Ge2H6O2Se (Cmcm, #63) (on the lattice of Ge2H6O2S) was studied in rVV10, where its electron effective mass equals 0.50 m_e.

SnMo2S4Te2 (Cm, #8) was studied in MS-PBEl, where its density of states within about 0.2 eV of the Fermi level equals 0.140 states/eV per atom.